Calculated properties

Pd_4 on ML 1T-PtSe2, adsorbed without reacting with the surface by HSE06+D3(BJ)//r2SCAN+rVV10 (remark: the same calculation in r2SCAN+rVV10 missed its lab check) -> energy of the heaped or upright form less the flat-lying form 0.48 eV
interstitial H in amorphous In2O3 (in cells of 150 atoms), independent structural model 1 with 150 atoms by HSE06 (relaxed in HSE06) (remark: a learned potential made the glass; not checked against measurements; the RPA puts such levels lower in energy) -> transition level below conduction band (+1/-1, between each charge's most stable site, counting only the hydride at -1) -1.47 eV, transition level below conduction band (+1/-1, between each charge's most stable site) -0.75 eV